{"compound": "Ti6C2O", "space_group": "P-31m", "method": "DFT (r2SCAN)", "magnetic moment [Bohr magnetons per atom]": 0.00}
{"compound": "Pt-Pb compound Pt2Pb", "space_group": "I4/mmm, #139", "method": "r2SCAN+rVV10", "magnetic moment [Bohr magnetons per atom]": 0.00}
{"compound": "Sc2AlN (scandium aluminum nitride)", "space_group": "P6_3/mmc, #194", "method": "r2SCAN+rVV10", "magnetic moment [Bohr magnetons per atom]": 0.00}
{"compound": "Ta2CSe2", "space_group": "P-3m1, #164", "method": "DFT (r2SCAN)", "magnetic moment [Bohr magnetons per atom]": 0.00}
{"compound": "LaMg2P2 (lanthanum magnesium phosphide)", "space_group": "P-3m1, #164", "method": "DFT-PBE", "magnetic moment [Bohr magnetons per atom]": 0.00}
{"compound": "K-Ca-Bi compound K4CaBi2", "space_group": "R-3m, #166", "method": "r2SCAN+rVV10", "magnetic moment [Bohr magnetons per atom]": 0.00}
{"compound": "Rh-Pb compound RhPb2", "space_group": "Fm-3m, #225", "method": "DFT (r2SCAN)", "magnetic moment [Bohr magnetons per atom]": 0.00}
{"compound": "KHfSe2 (potassium hafnium selenide)", "space_group": "P6_3/mmc, #194", "method": "DFT (r2SCAN)", "magnetic moment [Bohr magnetons per atom]": 0.00}
{"compound": "cubic nickel diphosphide", "method": "DFT (r2SCAN)", "magnetic moment [Bohr magnetons per atom]": 0.00}
{"compound": "TlTa2S4", "space_group": "R-3m", "method": "r2SCAN+rVV10", "magnetic moment [Bohr magnetons per atom]": 0.00}
{"compound": "Zr2TiGeO8", "space_group": "I-4, #82", "method": "DFT (r2SCAN)", "magnetic moment [Bohr magnetons per atom]": 0.00}
{"compound": "Ba2Ag2O (barium silver oxide)", "space_group": "Ibam, #72", "method": "hybrid DFT (HSE06)", "magnetic moment [Bohr magnetons per atom]": 0.00}